Computed values

1. the reaction SiN(CH3)2* → N(CH3)2* + Si* on Ni/Si-terminated NiSi(111): rev-vdW-DF2 N-Si separation at the saddle point for the dissociating bond 2.76 Å, magnitude of the TS imaginary frequency with the slab atoms held fixed 123 cm-1, net Bader charge on the adsorbate in the activated complex -0.45 e, ZPE correction to E$_{a}$,fwd -0.05 eV
2. SiF$_{2}$N(CH$_{3}$)$_{2}$* ⟶ N(CH$_{3}$)$_{2}$* + SiF$_{2}$* dissociation on the mixed Ru/Si-terminated (110) facet of RuSi (CsCl type): rev-vdW-DF2 N-Si separation at the saddle point for the dissociating bond 2.71 Å, magnitude of the TS imaginary frequency with the slab atoms held fixed 188 cm-1, net Bader charge on the adsorbate in the activated complex -0.45 e, ZPE correction to E$_{a}$,fwd -0.08 eV
3. the reaction SiN(CH3)2* → N(CH3)2* + Si* on Si-terminated TaSi2(10-12): rev-vdW-DF2 N-Si separation at the saddle point for the dissociating bond 2.82 Å, magnitude of the TS imaginary frequency with the slab atoms held fixed 55 cm-1, net Bader charge on the adsorbate in the activated complex -0.79 e, ZPE correction to E$_{a}$,fwd -0.04 eV
4. SiF$_{3}$N(CH$_{3}$)$_{2}$* → N(CH$_{3}$)$_{2}$* + SiF$_{3}$* on the Si-terminated (10$\bar{1}$1) surface of hexagonal MoSi$_{2}$: rev-vdW-DF2 (remark: the saddle is mainly another motion than the bond's breaking) N-Si separation at the saddle point for the dissociating bond 1.94 Å, magnitude of the TS imaginary frequency with the slab atoms held fixed 31 cm-1, net Bader charge on the adsorbate in the activated complex -0.38 e, ZPE correction to E$_{a}$,fwd 0.00 eV
5. fragmentation of adsorbed SiHN(CH$_{3}$)$_{2}$ into N(CH$_{3}$)$_{2}$ and SiH adspecies on Si-terminated TiSi$_{2}$(111), Strukturbericht C54: rev-vdW-DF2 N-Si separation at the saddle point for the dissociating bond 2.37 Å, magnitude of the TS imaginary frequency with the slab atoms held fixed 126 cm-1, net Bader charge on the adsorbate in the activated complex -0.65 e, ZPE correction to E$_{a}$,fwd -0.05 eV
6. surface reaction SiN_ads → N_ads + Si_ads on the Si termination of PtSi(011) (unit cell with b < a < c): rev-vdW-DF2 (remark: the surface itself rearranges) N-Si separation at the saddle point for the dissociating bond 2.40 Å, magnitude of the TS imaginary frequency with the slab atoms held fixed 101 cm-1, net Bader charge on the adsorbate in the activated complex -1.15 e, ZPE correction to E$_{a}$,fwd -0.03 eV
7. the reaction SiIN(C(CH3)(NCH(CH3)2))(CH(CH3)2)* → iPr-amd* + SiI* on Ni-terminated δ-Ni2Si(100) (axes b < a < c), iPr-amd: N,N'-diisopropylacetamidinate: rev-vdW-DF2 (remark: the surface itself rearranges; the barrier may be too low, as DFT didn't follow the whole path) N-Si separation at the saddle point for the dissociating bond 2.49 Å, magnitude of the TS imaginary frequency with the slab atoms held fixed 74 cm-1, net Bader charge on the adsorbate in the activated complex -0.16 e, ZPE correction to E$_{a}$,fwd -0.02 eV
8. decomposition of surface-bound SiBrN(CH$_{3}$)$_{2}$ to surface-bound N(CH$_{3}$)$_{2}$ and SiBr on silicon-terminated Mo$_{3}$Si(110): rev-vdW-DF2 N-Si separation at the saddle point for the dissociating bond 2.82 Å, magnitude of the TS imaginary frequency with the slab atoms held fixed 124 cm-1, net Bader charge on the adsorbate in the activated complex -0.84 e, ZPE correction to E$_{a}$,fwd -0.06 eV